According to RPBE at r²SCAN's lattice, Mg on C's site next to interstitial C in C (Fd-3m) (charge -1, C1 but nearly Cs symmetry) has a mean C–C distance (defect C to 2 neighbours) of 1.533 Å.